DFT results

## CrTiN2 (Cmcm)
r²SCAN results
atomic volume: 9.9 Å³/atom